r2SCAN+rVV10 predicts that gallium oxybromide (GaOBr) (Pca21) has an electron density-of-states effective mass of 0.371 m_e, an effective electron mass mn* in the direction of lowest mass of 0.345 m_e, an electron effective mass in the heaviest direction of 0.405 m_e, an energy of the next band above the CBM at the same k-point, relative to the CBM of 2.94 eV, a hole DOS mass of 3.013 m_e and a smallest principal effective mass of holes of 1.07 m_e.
r2SCAN+rVV10 predicts that Cs2TlAsI6 (R-3) has an electron density-of-states effective mass of 0.67 m_e, an effective electron mass mn* in the direction of lowest mass of 0.27 m_e, an electron effective mass in the heaviest direction of 0.32 m_e, an energy of the next band above the CBM at the same k-point, relative to the CBM of 0.00 eV, a hole DOS mass of 0.10 m_e and a smallest principal effective mass of holes of 0.11 m_e.
r²SCAN gives GaSi2P (R3m) an electron density-of-states effective mass of 1.27 m_e, an effective electron mass mn* in the direction of lowest mass of 0.30 m_e, an electron effective mass in the heaviest direction of 0.33 m_e, an energy of the next band above the CBM at the same k-point, relative to the CBM of 0.60 eV, a hole DOS mass of 0.89 m_e and a smallest principal effective mass of holes of 0.24 m_e.
r2SCAN+rVV10 gives Tl5S2I (I4/mcm) an electron density-of-states effective mass of 0.31 m_e, an effective electron mass mn* in the direction of lowest mass of 0.18 m_e, an electron effective mass in the heaviest direction of 0.33 m_e, an energy of the next band above the CBM at the same k-point, relative to the CBM of 0.18 eV, a hole DOS mass of 0.93 m_e and a smallest principal effective mass of holes of 0.38 m_e.
r2SCAN+rVV10 gives Cs2Sn2O3 (I213) an electron density-of-states effective mass of 1.79 m_e, an effective electron mass mn* in the direction of lowest mass of 0.97 m_e, an electron effective mass in the heaviest direction of 0.97 m_e, an energy of the next band above the CBM at the same k-point, relative to the CBM of 0.10 eV, a hole DOS mass of 0.35 m_e and a smallest principal effective mass of holes of 0.37 m_e.
r²SCAN gives LiCa3Cu2As3 (Amm2) an electron density-of-states effective mass of 0.18 m_e, an effective electron mass mn* in the direction of lowest mass of 0.16 m_e, an electron effective mass in the heaviest direction of 0.30 m_e, an energy of the next band above the CBM at the same k-point, relative to the CBM of 0.76 eV, a hole DOS mass of 0.31 m_e and a smallest principal effective mass of holes of 0.12 m_e.
r2SCAN+rVV10 gives spinel mercury indium sulfide an electron density-of-states effective mass of 0.10 m_e, an effective electron mass mn* in the direction of lowest mass of 0.10 m_e, an electron effective mass in the heaviest direction of 0.10 m_e, an energy of the next band above the CBM at the same k-point, relative to the CBM of 0.77 eV, a hole DOS mass of 7.08 m_e and a smallest principal effective mass of holes of 1.12 m_e.
r2SCAN+rVV10 predicts that KGe2I5 (I4/mcm) has an electron density-of-states effective mass of 0.76 m_e, an effective electron mass mn* in the direction of lowest mass of 0.18 m_e, an electron effective mass in the heaviest direction of 48.54 m_e, an energy of the next band above the CBM at the same k-point, relative to the CBM of 1.13 eV, a hole DOS mass of 4.01 m_e and a smallest principal effective mass of holes of 1.53 m_e.
r²SCAN predicts that sodium thioantimonite (Na3SbS3) (P213) has an electron density-of-states effective mass of 4.91 m_e, an effective electron mass mn* in the direction of lowest mass of 1.18 m_e, an electron effective mass in the heaviest direction of 1.18 m_e, an energy of the next band above the CBM at the same k-point, relative to the CBM of 0.00 eV, a hole DOS mass of 17.01 m_e and a smallest principal effective mass of holes of 6.45 m_e.
r²SCAN predicts that antimonyl iodide (SbOI) (Cmce) has an electron density-of-states effective mass of 0.84 m_e, an effective electron mass mn* in the direction of lowest mass of 0.24 m_e, an electron effective mass in the heaviest direction of 15.24 m_e, an energy of the next band above the CBM at the same k-point, relative to the CBM of 0.02 eV, a hole DOS mass of 3.58 m_e and a smallest principal effective mass of holes of 0.39 m_e.
r2SCAN+rVV10 gives CsGeI3 (R3m) an electron density-of-states effective mass of 0.35 m_e, an effective electron mass mn* in the direction of lowest mass of 0.15 m_e, an electron effective mass in the heaviest direction of 0.39 m_e, an energy of the next band above the CBM at the same k-point, relative to the CBM of 0.29 eV, a hole DOS mass of 0.12 m_e and a smallest principal effective mass of holes of 0.10 m_e.
r²SCAN predicts that Na2PdH6 (Fm-3m) has an electron density-of-states effective mass of 0.92 m_e, an effective electron mass mn* in the direction of lowest mass of 0.44 m_e, an electron effective mass in the heaviest direction of 0.44 m_e, an energy of the next band above the CBM at the same k-point, relative to the CBM of 3.84 eV, a hole DOS mass of 8.70 m_e and a smallest principal effective mass of holes of 1.12 m_e.
r²SCAN predicts that cristobalite-type boron arsenate has an electron density-of-states effective mass of 0.66 m_e, an effective electron mass mn* in the direction of lowest mass of 0.62 m_e, an electron effective mass in the heaviest direction of 0.71 m_e, an energy of the next band above the CBM at the same k-point, relative to the CBM of 3.04 eV, a hole DOS mass of 8.85 m_e and a smallest principal effective mass of holes of 2.53 m_e.
r2SCAN+D4 gives rhombohedral bismuth triiodide an electron density-of-states effective mass of 1.82 m_e, a minimum energy separation to the next conduction band for states near the CBM of 0.10 eV, an effective electron mass mn* in the direction of lowest mass of 0.69 m_e, an electron effective mass in the heaviest direction of 3.20 m_e, an energy of the next band above the CBM at the same k-point, relative to the CBM of 0.34 eV and a hole DOS mass of 7.41 m_e.
r²SCAN predicts that BaSrGeO4 (Pnma) has an electron density-of-states effective mass of 0.41 m_e, an effective electron mass mn* in the direction of lowest mass of 0.41 m_e, an electron effective mass in the heaviest direction of 0.42 m_e, an energy of the next band above the CBM at the same k-point, relative to the CBM of 0.98 eV, a hole DOS mass of 4.40 m_e and a smallest principal effective mass of holes of 2.17 m_e.
r²SCAN predicts that ZnGa2GeO6 (R3) has an electron density-of-states effective mass of 0.26 m_e, an effective electron mass mn* in the direction of lowest mass of 0.26 m_e, an electron effective mass in the heaviest direction of 0.26 m_e, an energy of the next band above the CBM at the same k-point, relative to the CBM of 3.87 eV, a hole DOS mass of 7.69 m_e and a smallest principal effective mass of holes of 2.76 m_e.